Calculated properties

Q: What does DFT-PBEsol give for SrLa2S2F4 (space group I4/mmm) (-1% biaxial strain in the (001) plane) (remark: without LO-TO splitting)?
A: The highest phonon wavenumber at q = 0 (without LO–TO splitting) is 381 cm-1.

Task: estimate the PET-OMat-S (machine-learned potential) result for Ti3Pt (space group Pm-3n) (+4.5% shear strain between [001] and [110]) (remark: without LO-TO splitting).
Answer: highest phonon wavenumber at q = 0 (without LO–TO splitting) 328 cm-1